Crystal  Case  Theory  Remark  d_min(Y–O) [Å]  max. Y-O bond distance [Å]  Interatomic distance of the Y-O bond (substrate to adsorbate) [Å]
fluorinated bixbyite Y2O3(111), with 3.1 bridging F per nm²  surface Y atom (bonded to 5 O, and to O of the adsorbate; 1.4 Å below the adsorbate-free surface's top heavy atom) beside reacted acetylacetone (enol) (split into C5H7O2 (on Y) and H (on O)), coverage 0.52 per nm²  r²SCAN+rVV10  other products may be lower  2.24  2.35  2.55